DFT results

1. ZrNiP (P63/mmc): PET-OMat-S (machine-learned potential) volume per atom 14.8 Å^3/atom